Relaxed structures from a DFT study of interstitial Be at the Lomer edge dislocation in Si (Fd-3m)

They can include metastable forms and reference structures, such as a clean host or a free molecule. Learned potentials proposed many of the starting structures, and made any amorphous part.

The defect in the dipole's cell (BeSi560, charge +2), relaxed in r2SCAN:
561
Lattice="19.118 -19.3038 -1.9265 19.1181 19.3038 1.9234 0 0 15.3992" pbc="T T T"
Si 19.199 -17.231 0.001
Si 21.222 -15.851 -0.001
Si 17.403 -15.811 0.002
Si 15.892 -11.652 0.005
Si 19.657 -11.68 0.024
Si 23.476 -11.714 0.006
Si 12.143 -11.566 -0.012
Si 25.455 -10.363 0.003
Si 10.206 -10.298 -0.008
Si 14.046 -10.273 0
Si 17.786 -10.295 0.001
Si 21.575 -10.303 0.011
Si 8.267 -6.468 -0.001
Si 12.106 -6.458 -0.003
Si 15.818 -6.29 -0.002
Si 19.525 -6.175 -0.001
Si 23.392 -6.151 -0.002
Si 27.321 -6.061 0.011
Si 31.226 -6.088 0.018
Si 10.183 -5.227 -0.002
Si 6.481 -5.014 -0.002
Si 13.888 -5.007 -0.003
Si 17.572 -4.799 -0.002
Si 21.391 -4.792 -0.001
Si 25.281 -4.734 0.001
Si 29.272 -4.618 0.027
Si 8.997 -1.236 -0.001
Si 11.379 -1.234 -0.001
Si 5.405 -0.757 0.001
Si 14.976 -0.755 -0.002
Si 1.532 -0.692 0.006
Si 18.851 -0.699 -0.002
Si 22.727 -0.66 -0.002
Si 35.887 -0.666 -0.017
Si 31.947 -0.562 -0.016
Si 26.669 -0.543 0.001
Si 33.286 -4.826 0.055
Si 18.841 -18.582 1.924
Si 17.589 -14.458 1.924
Si 21.398 -14.481 1.923
Si 19.545 -13.079 1.923
Si 23.401 -13.125 1.922
Si 15.828 -12.974 1.924
Si 10.202 -9.02 1.923
Si 14.043 -8.988 1.923
Si 17.778 -8.957 1.923
Si 21.565 -8.911 1.924
Si 25.443 -8.932 1.928
Si 29.297 -8.949 1.931
Si 8.266 -7.749 1.922
Si 12.117 -7.732 1.923
Si 15.887 -7.601 1.923
Si 19.626 -7.539 1.923
Si 23.481 -7.542 1.924
Si 27.367 -7.497 1.933
Si 10.189 -3.984 1.924
Si 6.58 -3.716 1.924
Si 13.8 -3.708 1.923
Si 17.386 -3.444 1.923
Si 21.214 -3.422 1.923
Si 33.445 -3.358 1.926
Si 25.16 -3.335 1.923
Si 29.298 -3.119 1.924
Si 8.5 -2.469 1.924
Si 11.876 -2.468 1.923
Si 4.983 -2.091 1.925
Si 15.399 -2.086 1.923
Si 19.198 -2.041 1.923
Si 23.058 -2.011 1.923
Si 35.55 -2.024 1.921
Si 27.056 -1.892 1.925
Si 31.563 -1.902 1.923
Si 7.939 1.9 1.925
Si 12.451 1.899 1.924
Si 3.939 2.032 1.926
Si 16.456 2.027 1.923
Si 20.316 2.06 1.923
Si 24.114 2.104 1.923
Si 34.532 2.12 1.923
Si 27.632 2.483 1.921
Si 31.016 2.476 1.925
Si 10.197 3.11 1.924
Si 6.046 3.349 1.924
Si 14.349 3.344 1.924
Si 18.298 3.441 1.924
Si 22.127 3.466 1.924
Si 25.709 3.729 1.923
Si 32.929 3.732 1.919
Si 29.326 3.991 1.921
Si 8.256 7.479 1.927
Si 12.13 7.474 1.926
Si 16.042 7.566 1.925
Si 19.887 7.565 1.922
Si 23.621 7.627 1.919
Si 27.395 7.74 1.915
Si 10.191 8.913 1.929
Si 14.057 8.922 1.927
Si 17.958 8.954 1.924
Si 21.727 8.992 1.921
Si 25.467 9.009 1.918
Si 23.664 13.012 1.915
Si 16.096 13.117 1.93
Si 19.941 13.155 1.898
Si 18.053 14.549 1.906
Si 21.904 14.514 1.914
Si 19.199 -17.232 3.847
Si 21.221 -15.851 3.847
Si 17.403 -15.811 3.845
Si 15.891 -11.652 3.843
Si 19.655 -11.681 3.822
Si 23.472 -11.718 3.841
Si 25.451 -10.37 3.844
Si 14.045 -10.272 3.846
Si 17.784 -10.294 3.845
Si 21.574 -10.305 3.835
Si 8.274 -6.471 3.847
Si 12.11 -6.46 3.849
Si 15.822 -6.291 3.848
Si 19.528 -6.174 3.847
Si 23.398 -6.148 3.849
Si 27.343 -6.038 3.848
Si 31.261 -6.049 3.847
Si 10.188 -5.228 3.849
Si 6.489 -5.019 3.848
Si 13.892 -5.008 3.848
Si 17.575 -4.799 3.848
Si 21.395 -4.791 3.847
Si 33.326 -4.755 3.848
Si 25.29 -4.729 3.848
Si 29.306 -4.579 3.848
Si 9 -1.237 3.849
Si 11.381 -1.235 3.849
Si 5.408 -0.758 3.85
Si 14.976 -0.755 3.848
Si 1.535 -0.695 3.849
Si 18.851 -0.699 3.848
Si 22.725 -0.659 3.848
Si 35.893 -0.657 3.848
Si 26.668 -0.54 3.848
Si 31.963 -0.545 3.848
Si 7.543 0.551 3.849
Si 12.842 0.551 3.849
Si 3.602 0.677 3.849
Si 16.787 0.675 3.848
Si 20.662 0.718 3.848
Si 24.535 0.772 3.848
Si 34.095 0.781 3.847
Si 28.126 1.249 3.847
Si 30.507 1.244 3.848
Si 10.194 4.568 3.849
Si 6.168 4.744 3.849
Si 14.223 4.739 3.849
Si 18.12 4.81 3.849
Si 21.937 4.822 3.848
Si 25.614 5.032 3.85
Si 33.027 5.033 3.848
Si 29.323 5.238 3.848
Si 8.232 6.029 3.849
Si 12.159 6.027 3.849
Si 16.116 6.165 3.849
Si 19.984 6.199 3.849
Si 27.4 6.475 3.849
Si 31.239 6.478 3.847
Si 17.959 10.344 3.85
Si 21.715 10.343 3.838
Si 25.458 10.296 3.844
Si 23.611 11.693 3.842
Si 19.859 11.77 3.836
Si 22.111 15.856 3.848
Si 20.3 17.262 3.85
Si 12.141 -11.564 3.859
Si 10.204 -10.296 3.856
Si 23.684 6.323 3.851
Si 14.053 10.357 3.851
Si 16.037 11.719 3.856
Si 12.113 11.787 3.865
Si 18.28 15.882 3.85
Si 17.656 -14.364 5.696
Si 19.594 -13.023 5.742
Si 18.849 -18.572 5.782
Si 21.42 -14.458 5.754
Si 23.416 -13.114 5.765
Si 15.834 -12.962 5.768
Si 10.197 -9.007 5.776
Si 14.049 -8.992 5.773
Si 17.783 -8.959 5.77
Si 21.555 -8.929 5.767
Si 25.441 -8.936 5.765
Si 29.296 -8.95 5.763
Si 8.261 -7.74 5.776
Si 12.122 -7.733 5.774
Si 15.891 -7.603 5.772
Si 23.473 -7.553 5.768
Si 19.628 -7.541 5.77
Si 27.365 -7.499 5.761
Si 10.188 -3.984 5.774
Si 6.581 -3.717 5.773
Si 13.8 -3.709 5.774
Si 17.386 -3.445 5.773
Si 21.214 -3.423 5.772
Si 33.445 -3.358 5.769
Si 25.161 -3.335 5.772
Si 29.298 -3.119 5.771
Si 8.5 -2.468 5.773
Si 11.876 -2.468 5.775
Si 4.983 -2.091 5.774
Si 15.399 -2.087 5.773
Si 19.198 -2.041 5.773
Si 23.057 -2.011 5.772
Si 35.55 -2.024 5.775
Si 27.056 -1.892 5.77
Si 31.563 -1.902 5.772
Si 7.939 1.9 5.774
Si 12.451 1.898 5.774
Si 3.939 2.031 5.773
Si 16.456 2.027 5.773
Si 20.316 2.06 5.773
Si 24.113 2.104 5.773
Si 34.533 2.119 5.772
Si 27.632 2.482 5.774
Si 31.016 2.475 5.771
Si 10.196 3.109 5.774
Si 6.046 3.349 5.773
Si 14.349 3.343 5.774
Si 18.299 3.441 5.774
Si 22.126 3.466 5.774
Si 25.71 3.728 5.775
Si 32.93 3.731 5.776
Si 29.326 3.991 5.776
Si 8.252 7.473 5.772
Si 12.131 7.473 5.773
Si 16.044 7.567 5.774
Si 19.889 7.566 5.774
Si 23.613 7.639 5.778
Si 27.39 7.745 5.78
Si 10.187 8.904 5.773
Si 14.06 8.922 5.774
Si 17.964 8.953 5.774
Si 21.716 9.011 5.776
Si 25.462 9.016 5.777
Si 23.678 13.002 5.772
Si 16.104 13.13 5.774
Si 19.969 13.122 5.774
Si 18.097 14.499 5.773
Si 21.923 14.497 5.773
Si 19.265 -17.159 7.644
Si 17.527 -15.664 7.61
Si 33.285 -4.826 7.64
Si 21.272 -15.812 7.685
Si 15.906 -11.653 7.695
Si 19.651 -11.692 7.691
Si 23.476 -11.716 7.693
Si 12.143 -11.552 7.699
Si 25.454 -10.364 7.694
Si 10.204 -10.289 7.7
Si 14.055 -10.275 7.698
Si 17.793 -10.291 7.695
Si 21.57 -10.311 7.695
Si 8.266 -6.464 7.701
Si 12.108 -6.458 7.699
Si 15.82 -6.292 7.698
Si 19.525 -6.177 7.696
Si 23.389 -6.156 7.694
Si 27.32 -6.062 7.683
Si 31.225 -6.088 7.676
Si 10.184 -5.227 7.7
Si 6.479 -5.012 7.702
Si 13.89 -5.008 7.699
Si 17.573 -4.8 7.697
Si 21.391 -4.793 7.696
Si 25.279 -4.738 7.691
Si 29.271 -4.619 7.667
Si 8.997 -1.236 7.698
Si 11.379 -1.235 7.699
Si 5.406 -0.757 7.699
Si 14.976 -0.755 7.698
Si 1.531 -0.693 7.693
Si 18.851 -0.7 7.698
Si 22.727 -0.661 7.697
Si 35.888 -0.667 7.714
Si 31.947 -0.562 7.712
Si 26.669 -0.543 7.694
Si 7.542 0.553 7.699
Si 12.842 0.551 7.698
Si 3.602 0.681 7.7
Si 16.788 0.675 7.698
Si 20.664 0.717 7.697
Si 24.538 0.77 7.696
Si 34.11 0.787 7.708
Si 28.133 1.243 7.698
Si 30.513 1.238 7.693
Si 10.197 4.569 7.698
Si 6.177 4.749 7.695
Si 14.226 4.739 7.699
Si 18.124 4.81 7.699
Si 21.944 4.821 7.7
Si 25.629 5.021 7.706
Si 33.058 4.999 7.722
Si 29.344 5.22 7.712
Si 8.238 6.032 7.698
Si 12.161 6.028 7.698
Si 16.119 6.165 7.699
Si 19.989 6.199 7.7
Si 23.696 6.315 7.701
Si 27.418 6.462 7.707
Si 31.265 6.456 7.712
Si 17.958 10.345 7.698
Si 21.712 10.346 7.71
Si 25.454 10.303 7.703
Si 14.052 10.356 7.696
Si 16.036 11.718 7.692
Si 23.607 11.697 7.705
Si 12.111 11.786 7.682
Si 19.857 11.773 7.713
Si 18.281 15.881 7.698
Si 22.112 15.856 7.699
Si 20.299 17.262 7.696
Si 31.435 -2.04 9.537
Si 34.768 2.22 9.525
Si 18.743 -18.365 9.624
Si 21.422 -14.458 9.623
Si 17.638 -14.416 9.623
Si 23.418 -13.11 9.622
Si 15.854 -12.96 9.623
Si 19.575 -13.046 9.623
Si 10.199 -9.007 9.624
Si 14.051 -8.992 9.623
Si 17.785 -8.96 9.623
Si 21.557 -8.928 9.622
Si 25.442 -8.935 9.62
Si 29.295 -8.948 9.619
Si 8.263 -7.742 9.624
Si 12.124 -7.733 9.623
Si 15.892 -7.603 9.623
Si 23.473 -7.553 9.621
Si 19.629 -7.541 9.622
Si 27.365 -7.495 9.617
Si 10.178 -3.981 9.625
Si 6.563 -3.708 9.627
Si 13.794 -3.707 9.624
Si 33.332 -3.481 9.566
Si 17.382 -3.446 9.622
Si 21.208 -3.426 9.622
Si 25.144 -3.346 9.619
Si 29.223 -3.187 9.59
Si 8.488 -2.465 9.623
Si 11.868 -2.466 9.626
Si 4.961 -2.083 9.625
Si 15.395 -2.087 9.623
Si 19.194 -2.043 9.622
Si 23.051 -2.015 9.621
Si 35.334 -2.043 9.61
Si 27.034 -1.906 9.613
Si 7.943 1.9 9.624
Si 12.454 1.899 9.623
Si 3.961 2.043 9.617
Si 16.461 2.027 9.623
Si 20.327 2.06 9.623
Si 24.133 2.101 9.624
Si 31.083 2.426 9.627
Si 27.682 2.462 9.64
Si 10.2 3.111 9.625
Si 14.352 3.344 9.624
Si 6.06 3.357 9.622
Si 18.305 3.44 9.623
Si 22.141 3.464 9.624
Si 25.746 3.711 9.633
Si 29.388 3.96 9.637
Si 8.256 7.479 9.621
Si 12.13 7.474 9.622
Si 16.042 7.566 9.623
Si 19.887 7.565 9.624
Si 23.619 7.63 9.624
Si 27.394 7.746 9.626
Si 10.191 8.913 9.619
Si 14.057 8.922 9.621
Si 17.958 8.954 9.624
Si 21.725 8.994 9.625
Si 25.465 9.012 9.625
Si 23.663 13.015 9.632
Si 16.095 13.117 9.617
Si 18.052 14.548 9.642
Si 21.903 14.517 9.634
Si 33.001 3.684 9.665
Si 19.941 13.156 9.651
Si 12.143 -11.553 11.548
Si 25.454 -10.363 11.548
Si 10.204 -10.29 11.548
Si 14.056 -10.275 11.548
Si 21.57 -10.311 11.549
Si 8.267 -6.465 11.549
Si 12.108 -6.459 11.548
Si 15.82 -6.293 11.548
Si 19.525 -6.178 11.548
Si 23.388 -6.157 11.547
Si 27.322 -6.058 11.547
Si 31.224 -6.084 11.547
Si 10.185 -5.227 11.548
Si 6.481 -5.014 11.549
Si 13.89 -5.009 11.548
Si 17.573 -4.8 11.548
Si 21.39 -4.794 11.547
Si 33.278 -4.805 11.547
Si 25.277 -4.737 11.547
Si 29.274 -4.608 11.547
Si 8.983 -1.233 11.548
Si 11.37 -1.229 11.549
Be 36.424 -0.983 11.546
Si 31.802 -0.883 11.548
Si 14.976 -0.754 11.547
Si 18.854 -0.699 11.547
Si 22.736 -0.663 11.547
Si 1.433 -0.635 11.549
Si 26.691 -0.555 11.546
Si 7.524 0.558 11.549
Si 12.84 0.551 11.548
Si 16.789 0.675 11.547
Si 20.67 0.716 11.547
Si 24.552 0.764 11.547
Si 28.207 1.194 11.545
Si 30.638 1.163 11.546
Si 35.308 1.164 11.548
Si 10.198 4.571 11.548
Si 14.226 4.74 11.548
Si 6.179 4.752 11.548
Si 18.124 4.809 11.548
Si 21.944 4.819 11.548
Si 25.628 5.024 11.547
Si 33.058 5.038 11.547
Si 29.346 5.228 11.547
Si 8.24 6.037 11.548
Si 12.161 6.03 11.548
Si 16.118 6.165 11.548
Si 19.988 6.197 11.548
Si 23.695 6.314 11.548
Si 27.417 6.464 11.547
Si 31.256 6.476 11.547
Si 17.952 10.344 11.549
Si 21.719 10.333 11.549
Si 25.457 10.3 11.548
Si 14.047 10.353 11.546
Si 16.024 11.717 11.544
Si 23.609 11.691 11.549
Si 12.109 11.788 11.541
Si 19.264 -17.158 11.604
Si 21.272 -15.812 11.561
Si 17.527 -15.663 11.637
Si 15.907 -11.653 11.552
Si 19.651 -11.692 11.554
Si 23.476 -11.715 11.551
Si 17.793 -10.29 11.551
Si 34.248 -0.924 11.55
Si 5.367 -0.75 11.55
Si 3.571 0.72 11.55
Si 19.864 11.753 11.551
Si 18.211 15.939 11.615
Si 22.075 15.879 11.565
Si 20.251 17.3 11.558
Si 33 3.684 13.429
Si 18.85 -18.571 13.466
Si 21.421 -14.457 13.492
Si 23.418 -13.111 13.48
Si 15.834 -12.962 13.479
Si 19.595 -13.022 13.504
Si 10.198 -9.008 13.472
Si 14.05 -8.992 13.473
Si 17.784 -8.959 13.476
Si 21.555 -8.929 13.476
Si 25.441 -8.934 13.475
Si 29.295 -8.948 13.475
Si 8.262 -7.742 13.473
Si 12.122 -7.734 13.472
Si 15.891 -7.603 13.474
Si 23.472 -7.553 13.474
Si 19.628 -7.54 13.474
Si 27.365 -7.495 13.477
Si 10.177 -3.981 13.473
Si 6.563 -3.71 13.473
Si 13.793 -3.707 13.471
Si 33.331 -3.482 13.529
Si 17.382 -3.445 13.472
Si 21.208 -3.425 13.472
Si 25.145 -3.344 13.473
Si 29.223 -3.186 13.503
Si 8.488 -2.465 13.474
Si 11.867 -2.466 13.471
Si 4.961 -2.084 13.475
Si 15.394 -2.086 13.472
Si 19.194 -2.042 13.472
Si 23.051 -2.014 13.473
Si 35.332 -2.044 13.488
Si 27.035 -1.904 13.48
Si 7.944 1.901 13.474
Si 12.454 1.9 13.473
Si 3.963 2.045 13.481
Si 16.46 2.027 13.473
Si 20.326 2.059 13.472
Si 24.133 2.1 13.47
Si 31.082 2.425 13.467
Si 27.682 2.46 13.452
Si 10.2 3.112 13.473
Si 14.352 3.344 13.473
Si 6.062 3.359 13.476
Si 18.305 3.44 13.473
Si 22.14 3.463 13.472
Si 25.747 3.709 13.461
Si 29.388 3.959 13.456
Si 8.256 7.479 13.475
Si 12.13 7.474 13.474
Si 16.041 7.565 13.473
Si 19.886 7.564 13.473
Si 23.619 7.63 13.472
Si 27.394 7.745 13.469
Si 10.19 8.913 13.474
Si 14.056 8.922 13.473
Si 17.958 8.953 13.473
Si 21.724 8.993 13.473
Si 25.465 9.012 13.471
Si 23.669 13.007 13.473
Si 16.08 13.112 13.474
Si 19.959 13.123 13.474
Si 18.067 14.49 13.473
Si 21.908 14.502 13.474
Si 17.657 -14.364 13.551
Si 31.434 -2.039 13.558
Si 34.767 2.22 13.57
Si 18.211 15.942 15.331
Si 7.542 0.553 15.398
Si 12.842 0.551 15.398
Si 3.603 0.682 15.398
Si 16.788 0.675 15.398
Si 20.664 0.717 15.398
Si 24.538 0.77 15.399
Si 34.11 0.787 15.386
Si 28.132 1.244 15.396
Si 30.513 1.239 15.403
Si 10.198 4.57 15.399
Si 14.225 4.739 15.399
Si 6.179 4.751 15.403
Si 18.123 4.809 15.397
Si 21.943 4.819 15.396
Si 25.631 5.017 15.387
Si 33.058 4.999 15.372
Si 29.346 5.218 15.381
Si 8.239 6.036 15.401
Si 12.161 6.029 15.399
Si 16.118 6.165 15.398
Si 19.988 6.197 15.397
Si 23.698 6.31 15.392
Si 27.42 6.459 15.387
Si 31.266 6.455 15.381
Si 17.952 10.344 15.398
Si 21.719 10.333 15.397
Si 25.458 10.299 15.395
Si 14.047 10.352 15.401
Si 16.025 11.717 15.403
Si 23.609 11.69 15.396
Si 12.11 11.788 15.406
Si 19.864 11.752 15.397
Si 22.074 15.878 15.384
Si 20.251 17.301 15.387
